Calculated properties

[r2SCAN+rVV10] Ag1 Sr1 Te3 Y1 in P2_1/m, No. 11: hole mass (along b) = 0.24 m_e, hole mass (at 16° from the normal to the bc plane) = 1.3 m_e, hole mass (at 16° from c) = 4.5 m_e
[DFT (r2SCAN)] Ga13 Ir2 in P-1, No. 2: mean Bader charge (Ir) = -1.28 e, mean Bader charge (Ga) = 0.20 e
[DFT (r2SCAN)] Y2ZrIr2In3 in Amm2: energy of formation = -0.7 eV/atom
[DFT (r2SCAN)] Nb3 Sc2 Si4 in P2_1/c, No. 14: plasma frequency = 2.43 eV, rms Fermi velocity = 3.00 ×10⁵ m/s, resistivity times mean free path = 26.6 ×10⁻¹⁶ Ω m², lowest plasma frequency = 2.22 eV, highest plasma frequency = 2.66 eV, resistivity times mean free path along best axis = 22.6 ×10⁻¹⁶ Ω m²
[r2SCAN+U] Fe2 H3 K1 Mo2 O10 in C2/m, No. 12: field gradient Vzz (K) = -1.72 ×10²¹ V/m², field gradient's asymmetry (K) = 0.92, quadrupole coupling size (K) = 2.50 MHz, highest NQR line (K) = 1.42 MHz, field gradient Vzz (Fe) = 17.0 ×10²¹ V/m², field gradient's asymmetry (Fe) = 0.47
[DFT (r2SCAN)] Fe2 Sc1 V1 in P4/mmm, No. 123: width of hyperbolic range = 0.00 eV, mean interband ε2 from 800 to 2500 nm = 32
[DFT (r2SCAN)] full-Heusler YPd2Sb, 121Sb nuclear gamma resonance (NGR) spectrum: isomer shift against InSb (Sb) = 1.52 mm/s, quadrupole coupling (Sb) = 0.00 mm/s
[r2SCAN+rVV10] Cl5 Hg2 Pa1 in I4/mmm, No. 139: colour CIELAB (L*) = 67, colour CIELAB (a*) = -9, colour CIELAB (b*) = 26, colour CIELAB (C*) = 28
[DFT (r2SCAN)] Au1 Ba1 Ga1 Mg2 in I4mm, No. 107: quadrupole coupling size (Mg) = 4.48 MHz, highest NQR line (Mg) = 1.30 MHz, field gradient Vzz (Ga) = 2.49 ×10²¹ V/m², field gradient's asymmetry (Ga) = 0.00, quadrupole coupling size (Ga) = 10.3 MHz, highest NQR line (Ga) = 5.15 MHz
[DFT (r2SCAN)] Al5 Au1 Rh4 in P4/mmm, No. 123: mean Bader charge (Rh) = -2.15 e, mean Bader charge (Au) = -1.59 e, mean Bader charge (Al) = 2.04 e
[r2SCAN+U] NaCaPuCl6 in P-31c: electrons per atom (filled shells, Pu 6d) = 1.8, electrons per atom (filled shells, Pu 5f) = 5.2, band centre from the valence band top (filled shells, Pu 5f) = -0.56 eV, electrons per atom (filled shells, Cl 3p) = 5.5, band centre from the valence band top (filled shells, Cl 3p) = -2.73 eV
[DFT (r2SCAN)] HfZrAuC in R3m: states at the Fermi level = 0.46 per eV per atom
[DFT (r2SCAN)] Al1 La2 Si3 Zn4 in P-4m2, No. 115: field gradient Vzz (La) = 5.48 ×10²¹ V/m², field gradient's asymmetry (La) = 0.56, quadrupole coupling size (La) = 27.3 MHz, highest NQR line (La) = 5.66 MHz, field gradient Vzz (Al) = -3.24 ×10²¹ V/m², field gradient's asymmetry (Al) = 0.00
[r2SCAN+rVV10] Rb2KBP2 in C2/c: field gradient Vzz (Rb) = 3.50 ×10²¹ V/m², field gradient's asymmetry (Rb) = 0.52, quadrupole coupling size (Rb) = 11.3 MHz, highest NQR line (Rb) = 5.90 MHz, field gradient Vzz (K) = -1.24 ×10²¹ V/m², field gradient's asymmetry (K) = 0.83
[DFT (r2SCAN)] KBa2Os3O12 in R-3m: spin polarisation of current = -100 %
[DFT (r2SCAN)] Au2 Fe1 Pt1 in P4mm, No. 99: states at the Fermi level = 0.53 per eV per atom